Computed values

Crystal  Symmetry  System  Theory  Remark  Result
AlB2-type ZrB2  P6/mmm  (11-20) surface, 7.8 Å film  RPBE  doubtful: the k-mesh, or the interpolation on it, may be too coarse  electronic density of states near the Fermi level (within about 0.2 eV) 0.403 states/eV per atom
HfTiSe2Te2  #156  P substitutional on Te (next to 3 Ti), 1/8 substitution  r²SCAN+rVV10  doubtful: it includes the strain energy of another functional's geometry  substitution energy E_sub 1.03 eV
PtNiGeSi  P21  (100) surface, 9.7 Å film  PET-OMat-S (machine-learned potential)  -  surface energy γ 0.69 J m⁻²
SnBiSbTe4  R3m  sheet, 1 layer  optB88-vdW  -  ionisation energy 5.31 eV
LiBiI4  #74  -  GGA-PBE  -  electron effective mass 0.40 mₑ
Mg2AsCl  #166  -  PBE+D3  -  calculated band gap 0.59 eV
C14 zirconium dialuminide  #194  neutral missing Al atom (site 1 of 2), 36-atom simulation cell  r²SCAN  -  electronic density of states near the Fermi level (within about 0.4 eV) 0.487 states/eV per atom
TiPt3Si4  #6  Ga substitutional on Si (site 2 of 4), 1/16 substitution  PET-OMat-S (machine-learned potential)  -  substitution energy E_sub 0.07 eV